First-principles data

the Cl_O defect in amorphous In₂O₃ (at an O site originally bonded to In at 2.09 Å, In at 2.14 Å, In at 2.21 Å, In at 2.27 Å) was studied in HISS (remark: a learned potential made the glass; not checked against measurements; one site in one model; includes a lasting rearrangement of the glass; a lower form of another sort isn't counted), where its (+1/-1) thermodynamic transition level below the conduction band edge equals -0.87 eV.
The reaction Si-N + HCl → Si-Cl + H-N of one molecule with one Si-N bond in Si₃N₄ glass (at one 1.74 Å bond picked for a low transition state, with the attacked Si bonded to 4 N, and the leaving N to 3 Si at angles of 91° and 124° to the bond, before the molecule comes) was studied in r2SCAN+rVV10 (remark: a learned potential made the glass), where its atoms-in-molecules (AIM) charge on the Si undergoing attack equals 3.08 e and its Bader charge q(N) of the leaving atom equals -2.32 e.
AlEt3 adsorbed on Si0.5Ge0.5(100), with OH on each dimer's Si and H on its Ge, on alternate sides of the row (coverage 0.82 per nm², intact) was studied in r2SCAN+rVV10 (remark: one random arrangement of the alloy; at best metastable, as a reacted form is lower in r2SCAN+rVV10), where its Q_Bader(adsorbate), net equals 0.04 e and its adsorption-induced change in vacuum level, ΔE_vac equals 0.51 eV.
A Zn atom (bonded to 5 O; to 4 O without the defect; 3.95 Å from the defect) at an O vacancy holding one H (charge -1; as H on metal; the missing O was bonded to 1 In, 1 Ga and 1 Zn; nearest metals Ga at 2.1 Å, Zn at 2.3 Å, Zn at 3.1 Å, In at 3.4 Å and Zn at 3.5 Å) in amorphous In-Ga-Zn oxide (In:Ga:Zn = 1:3:6) was studied in LAK on r2SCAN geometries (remark: such values missed their lab check; a learned potential made the glass; it may ionize in a larger cell; metals trap two of the electrons, and in HSE06 such forms are almost never as stable as charge +1), where its nuclear quadrupole coupling constant C_Q of ⁶⁷Zn equals -20.1 MHz.
Within harmonic transition-state theory on rev-vdW-DF2, ZnCl₂* → ZnCl* + Cl* on Ni(111) (remark: this method missed its lab check on barriers) is found to have a log10(kf/s⁻¹) at 200 °C of 11.8, a log10(kf/s⁻¹) at 300 °C of 11.9, a log10(kf/s⁻¹) at 400 °C of 12.0, a common logarithm of the rate constant of the back reaction in s⁻¹ per site, at 300 °C and unit coverages of 7.8 and a base-10 logarithm of the reactive sticking coefficient at 300 °C of 0.0.
Within harmonic transition-state theory on r2SCAN+rVV10//rev-vdW-DF2, the reaction Al(Me-amd)(C2H5)* → Al(C2H5)* + Me-amd* on Al/Ni-terminated NiAl(110) (Me-amd: N,N'-dimethylacetamidinate) (remark: the same calculation in rev-vdW-DF2 missed its lab check on barriers; DFT didn't follow the whole path) is found to have a log10(kf/s⁻¹) at 200 °C of 6.3, a log10(kf/s⁻¹) at 300 °C of 7.2, a log10(kf/s⁻¹) at 400 °C of 7.9 and a common logarithm of the rate constant of the back reaction in s⁻¹ per site, at 300 °C and unit coverages of 10.7.
Within HSE06, Pd on Si's site in alpha-quartz SiO2 in P3221 (net spin 0 μB at charge -2 and 1 μB at charge -3) (remark: a lower electronic state was found; an unsure charge correction; a lower state was found; such values missed their lab check) is found to have a Franck–Condon relaxation energy in charge state -2 after a vertical transition from charge state -3 of 2.74 eV and a Franck–Condon relaxation energy in charge state -3 after a vertical transition from charge state -2 of 1.63 eV.
CCCHCHCHCC* → CHCHCC* + CHCC* on Mo(110) was studied in harmonic transition-state theory on optB88-vdW//rev-vdW-DF2 (remark: the same calculation in rev-vdW-DF2 missed its lab check on barriers), where its log10(kf/s⁻¹) at 200 °C equals 1.6, its log10(kf/s⁻¹) at 300 °C equals 3.6, its log10(kf/s⁻¹) at 400 °C equals 5.1 and its common logarithm of the rate constant of the back reaction in s⁻¹ per site, at 300 °C and unit coverages equals 1.8.
Within a mean-field microkinetic model on optB88-vdW//rev-vdW-DF2 (worse than guessing on published processes), thermal ALD of TiSi2 on Si-terminated C54-TiSi2(111) from TiCpCl3, then SiH4 (doses: 10 Pa for 2 s then 100 Pa for 10 s, with 5 s purges) (remark: this model missed its lab check; the model has no sink for the precursor's carbon, so any that stays limits growth; saturation is unsure, as dense layers rebuild the surface; no growth of TiSi2, with solid SiC favoured; that may be false, as this functional puts deposition too far uphill; not yet steady) is found to have a net Si GPC at 300 °C of 0.00 atoms/nm², a net Ti GPC at 300 °C of 0.00 atoms/nm², a net Si GPC at 400 °C of 0.0056 atoms/nm² and a net Ti GPC at 400 °C of 0.00 atoms/nm².
Within PBEsol on r2SCAN+rVV10 geometries, a free-standing (100) slab of polar orthorhombic (Pca21) HfO₂ with 8 cation layers (polar axis c, with 2 × (O replaced by 2 F) on each face per 25 Å² cell) (remark: not checked against measurements) is found to have a surface energy per unit area (mean of both faces, relative to the crystal and free HF and H2O at 0 K) of -1.02 J/m², an E_form referenced to monoclinic P21/c bulk and free molecular HF and H₂O at 0 K of -140.4 meV per cation, a bulk energy of the parent phase with respect to monoclinic P21/c bulk of 60.0 meV per cation, an E_sub per substitution of 2 F for one O on the pristine slab, using HF and producing H₂O (negative when energetically favoured) of -2.093 eV and a magnitude of the vacuum potential step across the slab of 0.00 eV.
Within rev-vdW-DF2, the O in-diffusion saddle point at the (110)-oriented Nb surface (1.6 O atoms/nm², between its most stable site on the surface and that up to 2.15 Å deep) is found to have a lower transverse-mode frequency of oxygen in the rigid-lattice approximation of 387 cm-1 and a frozen-host vibration frequency of the oxygen atom for the harder of its two modes transverse to the path of 522 cm-1.
Within r2SCAN+rVV10 on r2SCAN geometries, one impact of a neutral 14.3 eV Xe atom on bare Pt(111) (incident at 45° from the normal, on a line that passes 1.84 Å from Pt at the top and 1.91 Å from Pt at the top, slab at 0 K, at the moment of the greatest force on the projectile) (remark: not checked against measurements; one trajectory, not a mean) is found to have a system potential energy measured from that of the unperturbed target and the free projectile of 4.44 eV.
gaseous AlH(AsH3)⁺ (doublet, cation of: (arsine)hydridoaluminium) was studied in ωB97X-D3(BJ), where its Hirshfeld atomic charge of Al equals 0.59 e, its charge from Hirshfeld population analysis on the lone H bound to the central Al equals -0.09 e, its Hirshfeld charge on the arsine ligand equals 0.51 e, its Al Hirshfeld spin population equals 0.78, its unpaired spin population on the terminal H of the central Al from Hirshfeld analysis equals 0.11 and its Hirshfeld spin population on the arsine ligand equals 0.11.
Within PBEsol, polar orthorhombic (Pca21) HfO2 with La on 12.5% of the cation sites, Ge on 6.25% of the cation sites and compensating vacancies on 3.12% of the O sites (stress-free, one quasi-random Hf26La4Ge2O62 cell) (remark: the polar phase is strongly distorted) is found to have a mean static k value at fixed strain of 25.6, a static dielectric tensor component ε11 at fixed strain, with 1 along the long axis a of 20.7, an ε22^S (static) of 27.6 and a polar-axis (c) static dielectric constant, strain-clamped of 28.6.
a 3C-SiC crystal (F-43m) with 1.5×10²¹ arsenic atoms per cubic centimeter incorporated on 3.12% of its carbon sites (periodic array of neutral dopants, at the undoped r2SCAN lattice, no spin-orbit coupling) was studied in LAK on r2SCAN geometries (remark: not checked against measurements), where its Fermi energy above the conduction band edge for jellium doping of the pure host to the same electron density equals 0.631 eV.
Within r2SCAN+rVV10 on r2SCAN geometries, a single interstitial Mg atom in a-Al₂SiO₅ (mean over cells' lowest sites) (remark: not checked against measurements; a learned potential made the glass; a charge between them is left out, as it didn't stay on the guest) is found to have a (+2/0) thermodynamic transition level above the valence band edge of 3.29 eV.
Within RPBE, interstitial He in fcc Ir in Fm-3m (in the lowest form on its migration path) (remark: the same calculation in PBEsol missed its lab check) is found to have an Ω_rel of 8.1 Å³.
Ce:Hf₀.₅Zr₀.₅O₂ in the antipolar Pbca phase, 6.25 cation% Ce (clamped to the polar phase's (001) plane at -3% biaxial strain, in its own lowest orientation, one quasi-random Hf15Zr15Ce2O64 cell) was studied in r2SCAN+rVV10, where its effective CN of Ce equals 6.7, its d_mean(Ce), bond length equals 2.254 angstrom, its effective CN of Hf equals 6.8, its d_mean(Hf), bond length equals 2.131 angstrom, its effective CN of Zr equals 6.8 and its d_mean(Zr), bond length equals 2.144 angstrom.
Within HSE06 on r2SCAN+rVV10 geometries, AlN, layered hexagonal, buckling suppressed by constraint, Lu dopant on 8.33% of cation sites (clamped to the wurtzite phase's (0001) plane at +1% biaxial strain, one quasi-random Al44Lu4N48 cell) (remark: this method missed its lab check) is found to have a calculated VBM–CBM gap (counting any defect levels) of 4.07 eV.
Within ωB97M-V//ωB97X-D3(BJ), the gas-phase dissociation Si(vinyl)⁺ → Si + C2H3⁺ (remark: not checked against measurements) is found to have a reaction energy for dissociation at 0 K of 5.40 eV.
polar orthorhombic (Pca21) Hf0.5Zr0.5O2 with Ba on 9.38% of the cation sites and compensating vacancies on 4.69% of the O sites (stress-free, one quasi-random Zr15Hf14Ba3O61 cell) was studied in PBEsol (remark: not checked against measurements; a more distorted form of the stress-free polar phase is lower), where its K_VRH equals 175 GPa and its GH equals 68 GPa.
Within optB88-vdW//rev-vdW-DF2, CCHCH₂CCCH₂CH₂CHO* → CCHCH₂CCCH₂CH₂CO* + H* on Ru(0001) (remark: the same calculation in rev-vdW-DF2 missed its lab check) is found to have a forward barrier Ea,fwd, referenced to the adsorbed reactant of 0.40 eV.
Within scalar-relativistic r2SCAN, an isolated pair of neutral Zn and Hf atoms (lowest electronic state found, positive if the Hf end is positive) is found to have a dipole moment function μ(R) at R = 1.4 Å of 2.59 D, a dipole moment function μ(R) at R = 1.5 Å of 2.53 D, a dipole moment function μ(R) at R = 1.6 Å of 2.41 D, a dipole moment function μ(R) at R = 1.8 Å of 2.09 D, a dipole moment function μ(R) at R = 2 Å of 1.81 D and a dipole moment function μ(R) at R = 2.2 Å of 0.45 D.
L11 PtCu was studied in LAK (remark: not checked against measurements), where its ρ₀λ product along a (constant mean free path approximation) equals 6.71 ×10⁻¹⁶ Ω m², its ρ₀λ product along c (constant mean free path approximation) equals 15.6 ×10⁻¹⁶ Ω m² and its direction-averaged ρ₀λ product (constant mean free path approximation) equals 8.29 ×10⁻¹⁶ Ω m².